Calculated properties

Formula, Space group, System, Functional, Remark, Result
CoPtSi₄, R3̄m, "(112̄0) slab, 3.9 Å film", PBE, -, DOS near E_F (about ±0.2 eV) 0.432 states/eV per atom
RuCo₃Ni₂, P3m1, "(112̄0) slab, 7.6 Å film", PBEsol, -, DOS near E_F (about ±0.2 eV) 1.416 states/eV per atom; degree of spin polarisation around E_F -49.26 %; maximum atom-resolved spin moment 1.917 Bohr magnetons
Ru₂Ir, P3̄m1, "(0001) slab, 19.7 Å film", PW91, -, DOS near E_F (about ±0.2 eV) 1.115 states/eV per atom
Si₂CGe, P3m1, "(112̄0) slab, 5.2 Å film", PBEsol, -, DOS near E_F (about ±0.2 eV) 0.258 states/eV per atom
ScNbSe₄, P2/m, "freestanding sheet, 1 layer", rVV10, -, DOS near E_F (about ±0.2 eV) 0.151 states/eV per atom
MgCuSn, F-43m, "(110) surface, 10.9 Å film", PBEsol, doubtful, DOS near E_F (about ±0.2 eV) 0.335 states/eV per atom
ordered ReSi₀.₅Ge₀.₅, P2₁, "(100) slab, 9.6 Å film", r2SCAN, -, DOS near E_F (about ±0.2 eV) 0.612 states/eV per atom
GaAl₅, C2/m, -, PBE, -, DOS near E_F (about ±0.2 eV) 0.404 states/eV per atom
ordered Ta₀.₅Nb₀.₅As₀.₅P₀.₅, Imm2, "(100) slab, 8.4 Å film", r2SCAN, -, DOS near E_F (about ±0.2 eV) 0.602 states/eV per atom
ordered W₀.₅Mo₀.₅N, Imm2, "(100) slab, 8.5 Å film", PBE, -, DOS near E_F (about ±0.2 eV) 0.550 states/eV per atom
WTe2, Pmn21, "sheet, 1 layer", PBE, -, DOS near E_F (about ±0.2 eV) 0.169 states/eV per atom
MoSi2-type Hf₂Cu, I4/mmm, "(001) slab, 16.8 Å film", WC, -, DOS near E_F (about ±0.2 eV) 1.407 states/eV per atom